First-principles data

With r2SCAN-D4//PBE0-D3(BJ), we obtain for the gas-phase reaction RuH2(PF3)4 → RuH2(PF3)3 + PF3 (remark: this method missed its lab check) a bond dissociation enthalpy at 298 K of 192.8 kJ/mol.
With r2SCAN+rVV10, we obtain for m-phase Hf0.5Zr0.5O2 (P21/c), uncompensated V_O site fraction 4.69% (stress-free, one quasi-random Hf16Zr16O61 cell) a mean Born effective charge of Hf of 5.25 e, a mean Born effective charge of Zr of 4.94 e and a mean Born effective charge of O of -2.67 e.
With r2SCAN, we obtain for a freestanding 0.45-nm-diameter nanowire oriented along the [100] direction of PtSi (Pnma) (6 atoms per repeat, as Pt3Si3) (remark: not checked against measurements; partly reconstructed from the ideal cut) an excess energy over the bulk crystal (0 K) of 1.443 eV/atom and an excess energy per nominal surface area (0 K) of 1.73 J/m².
With PBEsol ΔSCF on r2SCAN geometries, we obtain for an O atom (bonded to 2 Al at 1.74 to 1.79 Å and 1 Ru at 2.11 Å; 2.1 Å into the amorphous Al2O3 from the electrode's outer plane) in a stack of amorphous Al2O3 layer contacted on both sides by Ru(0001) (remark: atoms' shifts narrowly missed their lab check; one small model of the interface; the stack has a lower, rebuilt form; the oxide's binding energies are probably too high) a core-level O 1s binding energy (from the Fermi level, calibrated to one measured line) of 530.61 eV.
Calculations on carbon ad-atom on a single freestanding sheet of 2H-phase WS2 with rev-vdW-DF2 (remark: the same atoms are lower as another defect; such values missed their lab check) yield a transition level above valence band (0/-1) of 1.91 eV, a transition level below conduction band (0/-1) of -0.04 eV and a transition level relative to the vacuum level (0/-1) of -4.02 eV.
Calculations on a Ga atom (bonded to 4 O at 1.77 to 1.89 Å) in amorphous InGaZnO4 of low density (4.75 g/cm³) (defect-free, quenched sample 3) with r2SCAN (remark: such values missed their lab check; a learned potential made the glass) yield a quadrupole coupling C_Q of ⁷¹Ga of -22.3 MHz and a field-gradient asymmetry η of 0.60.
With rev-vdW-DF2, we obtain for the surface reaction CH2C(O)CHNCH2O(ads) + O(ads) → CH2C(O)CHNCHO(ads) + OH(ads) on Cu(111) (remark: this method missed its lab check) an activation barrier from the separately adsorbed reactants of 0.84 eV.
With PBEsol on HSE06 geometries, we obtain for the P_Si–C_i complex in 4H-CSi (4H polytype, charge 0, spin 1/2, on the hexagonal site of Si, about Cs symmetry, nucleus: C with 1 P at 1.80 Å and 3 Si at 1.88 to 1.93 Å, 2.84 Å from the atom with the most spin, mean of 2 alike) an isotropic ¹³C hyperfine coupling a of 33.0 MHz, an axial ¹³C hyperfine coupling b (A∥ = a + 2b) of 2.83 MHz and a net spin on the atom (in its Voronoi cell) of 0.030 electrons.
With ωB97M-V//ωB97X-D3(BJ), we obtain for the gas-phase dissociation ZnEt(NHtBu)⁻ → Zn(NHtBu) + C2H5⁻ (remark: not checked against measurements; the ion is at best metastable) a dissociation energy at 0 K of 2.92 eV.
Calculations on thermal ALD of NiAl on Al/Ni-terminated NiAl(110) from Ni(CH2CHCH2)Cp, then Al(CH3)3, then H2 (doses: 10 Pa for 2 s then 100 Pa for 10 s then 100 Pa for 10 s, with 5 s purges) with a mean-field microkinetic model on r2SCAN+rVV10//rev-vdW-DF2 (worse than guessing on published processes) (remark: this model missed its lab check; the model has no sink for the precursor's carbon, so any that stays limits growth; no growth of NiAl, with solid C favoured; that may be false, as this functional puts deposition too far uphill; not yet steady) yield a net Al growth per cycle (100 °C) of 0.00 atoms/nm² and a net Ni growth per cycle (100 °C) of 0.036 atoms/nm².
Calculations on NH3/β-Si3N4(0001) (clean surface) (coverage 0.67 per nm², intact) with HSE06-D3//r2SCAN+rVV10 (remark: not checked against measurements; the surface is metastable, as it has a lower form) yield an adsorption energy (negative if bound) of -2.97 eV.
With harmonic transition-state theory on r2SCAN+rVV10//rev-vdW-DF2, we obtain for the bond-breaking step RuOF* → RuO* + F* on zinc-precovered ruthenium (0001), 13.8 Zn nm⁻² (1.02 nm² cell) (remark: the same calculation in rev-vdW-DF2 missed its lab check on clean surfaces' barriers; the surface itself rearranges) a log10 of the backward rate constant in s⁻¹ (300 °C, per site at unit coverages) of 7.1.
Calculations on gaseous InH3(PMe3) (name: trihydrido(trimethylphosphine)indium) with binary-encounter-Bethe (BEB) theory on Hartree-Fock orbitals with an ωB97M-V threshold (remark: not checked against measurements) yield a total electron-impact ionization cross section at 70 eV of 17.3 Å², a total electron-impact ionization cross section at 100 eV of 16.6 Å², a total electron-impact ionization cross section at 200 eV of 13.1 Å², a total electron-impact ionization cross section at 500 eV of 7.71 Å² and a total electron-impact ionization cross section at 1000 eV of 4.69 Å².
With r2SCAN, we obtain for Cu_i in AlCu3 (Pmmn) (with the a axis shorter than b) (remark: not checked against measurements) an effective formation energy (stoichiometric crystal at 300 °C) of 3.24 eV.
With PBEsol, we obtain for GaLaPt (Pnma) (r2SCAN structure, axes b < a < c) a ballistic conductance per area (across the (001) plane) of 0.299 ×10¹⁵ S/m², a ballistic conductance per area (across the (100) plane) of 0.325 ×10¹⁵ S/m², a ballistic conductance per area (across the (010) plane) of 0.359 ×10¹⁵ S/m², a ballistic conductance per area (across the (110) plane) of 0.368 ×10¹⁵ S/m², a ballistic conductance per area (across the (101) plane) of 0.316 ×10¹⁵ S/m² and a ballistic conductance per area (across the (011) plane) of 0.352 ×10¹⁵ S/m².
Calculations on the gas-phase reaction e + TaO(NH2) → NH2⁺ + TaO + 2e with B2GP-PLYP-D3(BJ)//ωB97X-D3(BJ) (remark: not checked against measurements) yield a thermochemical threshold energy at 0 K of 15.07 eV.